DFT results

We ran HSE06 on the (110) surface of WMo9 (P4/mmm) (8.9 Å film) and found that its vacuum work function is 4.68 eV.

When the (100) surface of SrCaSi4 (I-4m2) (4.3 Å film) is calculated with r²SCAN, the vacuum work function is 3.19 eV.

We ran HISS on the (10-11) face of aluminum (No. 166) (12.2 Å slab) and found that its vacuum work function is 4.06 eV. Experimentally, Al (α-Al, fcc, Fm-3m) has a work function of 4.28 eV.

When a slab cut parallel to the (10-11) plane of intermetallic VSn (approximately 8 Å thick, with Ge on the outermost Sn sites) is calculated with PBEsol, the vacuum work function is 4.41 eV.